Simulation summary

## ScTlF4 (P4/mmm), +2% uniaxial strain along [001]
PET-MAD-S 1.6 (machine-learned potential) results
strain energy E_s: 1.600 meV/atom
uniaxial tensile stress (negative in compression): 1.390 GPa

## Sc2GeSiO7 (Cm), +0.8% biaxial strain in the (001) plane
PET-OMat-S (machine-learned potential) results
strain energy E_s: 0.889 meV/atom
average in-plane normal stress (+ tensile, − compressive): 1.440 GPa

## Zn3CdMg2O6 (P3m1), -2.4% biaxial strain in the (11-20) plane
PET-OMat-S (machine-learned potential) results
strain energy E_s: 10.89 meV/atom
average in-plane normal stress (+ tensile, − compressive): -6.978 GPa

## In2Ga2PAs2Sb (Pmm2), -0.8% uniaxial strain along [001]
revPBE+D3(BJ) results
strain energy E_s: 0.283 meV/atom
uniaxial tensile stress (negative in compression): -0.435 GPa

## ordered Si0.125Ge0.875 (Amm2), +3.6% shear strain between [100] and [010]
GGA-PBEsol results
strain energy E_s: 3.380 meV/atom
tangential stress: 1.313 GPa

## Au2AgN (P4/mmm), +1% biaxial strain in the (001) plane
GGA-PBEsol results
strain energy E_s: 3.056 meV/atom
average in-plane normal stress (+ tensile, − compressive): 2.625 GPa

## In4GaAlAs6 (P3m1), +2.4% biaxial strain in the (0001) plane, other dimensions held
PET-OMAD-S (machine-learned potential) results
strain energy E_s: 12.17 meV/atom
average in-plane normal stress (+ tensile, − compressive): 2.920 GPa

## BaTe2 (I4/mcm), -1% biaxial strain in the (001) plane
PET-OMAD-S (machine-learned potential) results
strain energy E_s: 1.254 meV/atom
average in-plane normal stress (+ tensile, − compressive): -0.539 GPa

## coesite (SiO2) (C2/c), +2.25% biaxial strain in the (001) plane
PET-OMat-S (machine-learned potential) results
strain energy E_s: 7.893 meV/atom
average in-plane normal stress (+ tensile, − compressive): 4.746 GPa

## ZnCd2S2Se (I-4m2), -0.5% biaxial strain in the (001) plane
GGA-PBEsol results
strain energy E_s: 0.268 meV/atom
average in-plane normal stress (+ tensile, − compressive): -0.286 GPa

## cubic WO3, -2% biaxial strain in the (001) plane
AM05 results
strain energy E_s: 26.39 meV/atom
average in-plane normal stress (+ tensile, − compressive): -15.64 GPa

## AlInO3 (R3c), +1.5% biaxial strain in the (11-20) plane
PBE+D3 results
strain energy E_s: 4.143 meV/atom
average in-plane normal stress (+ tensile, − compressive): 4.474 GPa

## 4H-SiC, -0.5% biaxial strain in the (0001) plane
GFN1-xTB (tight binding) results
strain energy E_s: 0.873 meV/atom
average in-plane normal stress (+ tensile, − compressive): -2.503 GPa

## orthorhombic W2C, +0.8% uniaxial strain along [001]
PET-OMat-S (machine-learned potential) results
strain energy E_s: 0.918 meV/atom
uniaxial tensile stress (negative in compression): 2.798 GPa

## Al2NP (P3m1), +2.4% biaxial strain in the (0001) plane
PET-OMat-S (machine-learned potential) results
strain energy E_s: 10.63 meV/atom
average in-plane normal stress (+ tensile, − compressive): 4.511 GPa

## ZnCdLi2P2 (R3m), +2% biaxial strain in the (0001) plane, other dimensions held
PET-OMAD-S (machine-learned potential) results
strain energy E_s: 6.093 meV/atom
average in-plane normal stress (+ tensile, − compressive): 2.759 GPa